First-principles data

Crystal; Space group; Functional; Remark; Energy of mixing from MgHfTiO5 and MgHfZrO5 in the Amm2 structure [meV/atom]
ordered MgHfZr0.5Ti0.5O5; Cm; LDA; doubtful: it includes the strain energy of another functional's geometry; 2.735